Calculated properties

[r²SCAN+U] 2H-strontium nickelate, (11-20) slab, top layer O, then SrNiO, from the bulk band edges: conduction band minimum below the vacuum level = 4.74 eV